r2SCAN+D3(BJ)-ATM predicts that Ag4Cl3Br in Pm-3m has a mean electronic relative permittivity of 4.742, a long-wavelength refractive index (mean over directions) of 2.178 and a birefringence (extraordinary less ordinary index) of 0.000.